Computed values

compound; space group; functional; remark; highest zone-center phonon [cm⁻¹]
Ni3AuO; Pm-3m; SOGGA; without LO-TO splitting; 535